Computed values

At the r2SCAN+rVV10 level, SbTeI (#12) (at T = 600 K) shows a median vg (heat carriers, highest-κ direction) of 1.2 km s⁻¹ and a median τph (heat carriers, highest-κ direction) of 3.6 ps.

At the r2SCAN+rVV10 level, Cs₂Sn₂O₃ (#62) (at T = 300 K) shows a κ-weighted median phonon group velocity for transport along the least conductive direction of 0.79 km s⁻¹ and a median phonon scattering time for heat-carrying modes in the direction of poorest heat conduction of 14 ps.

According to r²SCAN, Ga₂P₃O₉F₃ (#176) (at T = 300 K) has a κ-weighted median phonon group velocity for transport along the least conductive direction of 1.9 km s⁻¹ and a median phonon scattering time for heat-carrying modes in the direction of poorest heat conduction of 5.6 ps.

At the r²SCAN level, Al₂(SeO₃)₃ (#176) (at T = 300 K) shows a κ-weighted median phonon group velocity for transport along the least conductive direction of 1.8 km s⁻¹ and a median phonon scattering time for heat-carrying modes in the direction of poorest heat conduction of 25 ps.

According to r²SCAN, BaSc₂S₄ (#62) (at T = 300 K) has a median vg (heat carriers, highest-κ direction) of 1.8 km s⁻¹ and a median τph (heat carriers, highest-κ direction) of 6.1 ps.

At the r2SCAN+rVV10 level, Ge4SeS3 (P-1) (at 300 K) shows a median vg (heat carriers, highest-κ direction) of 1.8 km s⁻¹ and a median τph (heat carriers, highest-κ direction) of 12 ps.

According to r2SCAN+rVV10, AgGa₅Se₈ (#111) (at T = 300 K) has a κ-weighted median phonon group velocity for transport along the least conductive direction of 1.5 km s⁻¹ and a median phonon scattering time for heat-carrying modes in the direction of poorest heat conduction of 80 ps.

According to r²SCAN, CaCu(SeO₃)₂ (#15) (at T = 600 K) has a κ-weighted median phonon group velocity for transport along the least conductive direction of 1.5 km s⁻¹ and a median phonon scattering time for heat-carrying modes in the direction of poorest heat conduction of 3.1 ps.